First-principles data

formula & case & theory & remark & initial-state O 1s binding-energy shift (relative to its element's mean in the defect-free film) [eV] & initial-state O 1s binding-energy shift (relative to the same atom without the defect) [eV] \\
\hline
amorphous 4:1:1 indium-gallium-zinc oxide & O atom (bonded to 3 In; 3.05 Å from the defect) at an O vacancy (charge 0; the missing O was bonded to 3 In; nearest metals In at 1.7 Å, In at 2.1 Å, In at 2.5 Å, In at 3.1 Å and In at 3.1 Å) & r2SCAN meta-GGA & not checked against measurements; a learned potential made the glass; it may ionize in a larger cell; with the core hole its sign may differ & -0.40 & -0.05 \\